Calculations on Ta5Pd2 (I4/mmm) with r²SCAN yield a calculated band-gap energy (incl. SOC) of 0.00 eV.
With r²SCAN, we obtain for orthorhombic intermetallic Er2Pt (Pnma) (remark: 4f levels left out) a calculated band-gap energy (incl. SOC) of 0.00 eV.
With HSE06, we obtain for TlCuPaS4 (P21/m) a calculated band-gap energy (incl. SOC) of 0.00 eV.
Calculations on monoclinic intermetallic Ca6CuAu3 (P2_1/m) with r²SCAN yield a calculated band-gap energy (incl. SOC) of 0.00 eV.
With r²SCAN, we obtain for trigonal intermetallic LaMgAu2Ga2 (P-3m1) a calculated band-gap energy (incl. SOC) of 0.00 eV.
With r²SCAN, we obtain for rhombohedral cesium cadmium uranium oxide Cs2CdU3O12 (R-3m) a calculated band-gap energy (incl. SOC) of 0.00 eV.
Calculations on ScHf3Mn8 (Cm) with r²SCAN yield a calculated band-gap energy (incl. SOC) of 0.00 eV.
Calculations on rhombohedral lithium erbium thulium telluride Li4ErTm3Te8 (R-3m) with r2SCAN+rVV10 (remark: 4f levels left out) yield a calculated band-gap energy (incl. SOC) of 0.99 eV.
With r²SCAN, we obtain for tetragonal nickel tin antimonide Ni12SnSb3 (P4/mmm) a calculated band-gap energy (incl. SOC) of 0.00 eV.
With r²SCAN, we obtain for orthorhombic intermetallic Hf5Ir2In4 (Pbam) a calculated band-gap energy (incl. SOC) of 0.00 eV.
Calculations on rhombohedral niobium tungsten sulfide Nb3WS8 (R3m) with r2SCAN+rVV10 yield a calculated band-gap energy (incl. SOC) of 0.00 eV.
Calculations on monoclinic Ag3TeS3 (P2_1/m) with HSE06 yield a calculated band-gap energy (incl. SOC) of 0.00 eV.